{"compound": "OSc₂", "space_group": "P3̄m1, trigonal", "method": "r2SCAN", "volume [A^3/atom]": 15.6}
{"compound": "GaGe₂InO₇", "space_group": "Imma, orthorhombic", "method": "PBEsol", "remark": "doubtful: the cell and its end members may not have kept one structure", "E_mix (ref. In₂Ge₂O₇ and Ga₂Ge₂O₇, both Fd3̄m) [meV per atom]": -4.409}
{"compound": "As₂Ga₃InN₂", "space_group": "P3m1, trigonal", "method": "LDA", "volume [A^3/atom]": 17.3}
{"compound": "BiP₃", "space_group": "R3, rhombohedral", "method": "r2SCAN", "calculated direct gap Eg,dir [eV]": 0.849}
{"compound": "AcLiPb₂Se₄", "space_group": "I4/mmm, tetragonal", "method": "SevenNet-l3i5 (machine-learned potential)", "volume [A^3/atom]": 29.2}
{"compound": "K₂PdS₂", "space_group": "Immm, orthorhombic", "method": "r2SCAN", "mass density [g/cc]": 3.417, "average nearest-neighbor distance ⟨dNN⟩ [Å]": 2.728, "lattice parameter along the a axis [Å]": 3.614, "cell length b [Å]": 7.140, "c-axis length [Å]": 9.370, "average distance from the S site to its 2 nearest neighbors [Å]": 2.381}
{"compound": "AgAlMgTe₃", "space_group": "Cm, monoclinic", "method": "PBEsol", "volume [A^3/atom]": 31.1}
{"compound": "Mg₂SiSnSr", "space_group": "I4mm, tetragonal", "method": "PBEsol", "room-temperature resistivity [micro-ohm cm]": 46.5}
{"compound": "CaGaInS₂Te₂", "space_group": "P1, triclinic", "method": "PET-MAD-S 1.6 (machine-learned potential)", "shear modulus (VRH average) [GPa]": 12.88, "isotropic Young's modulus in the Voigt–Reuss–Hill (VRH) scheme [GPa]": 32.42, "isotropic Poisson ratio (VRH)": 0.259, "longitudinal sound velocity vl (polycrystalline) [km s⁻¹]": 3.021, "S-wave velocity of the polycrystalline material [km s⁻¹]": 1.723, "Debye temperature (elastic) [K]": 184.0}
{"compound": "Cu2SiS3", "space_group": "Cmc21", "system": "-2% biaxial strain in the (001) plane", "method": "HSE06", "minimum optical phonon frequency ω_min at the Γ point (imaginary modes negative) [cm-1]": 68.48}
{"compound": "Al₂As₂BiGa", "space_group": "I4̄m2, tetragonal", "method": "r2SCAN", "heat of formation [eV per atom]": -0.31}
{"compound": "Ca4AuGa", "space_group": "P4/mmm", "method": "r2SCAN", "mass density [g/cc]": 3.948, "average nearest-neighbor distance ⟨dNN⟩ [Å]": 3.126, "lattice parameter along the a axis [Å]": 3.658, "c-axis length [Å]": 13.42, "Ca-site bond distance averaged over the first neighbor shell [Å]": 3.313}
{"compound": "CaPtSiGe2", "space_group": "I4mm", "method": "r2SCAN", "heat of formation [eV per atom]": -0.61}
{"compound": "AgH", "space_group": "P6₃/mmc, hexagonal", "method": "PBEsol", "minimum optical phonon frequency ω_min at the Γ point (imaginary modes negative) [cm-1]": -1133}
{"compound": "BaFeRuO6", "space_group": "P312", "method": "r2SCAN+SOC", "maximum local spin moment [μ_B]": 2.571, "max. abs. orbital moment on a single atom [μ_B]": 0.026, "E_mix (ref. BaRu₂O₆ and BaFe₂O₆, both P3̄1m) [meV per atom]": -3.507}
{"compound": "cubic Laves phase Co₂Zr", "system": "-0.8% uniaxial deformation along [001]", "method": "PBEsol", "phonon contribution to the basal-plane electrical resistivity at room temperature [micro-ohm cm]": 41.65, "ρc (phonon-limited, 300 K) [micro-ohm cm]": 42.18, "electron-phonon coupling strength λ": 0.515, "mean free path of electrons at room temperature [nm]": 2.238}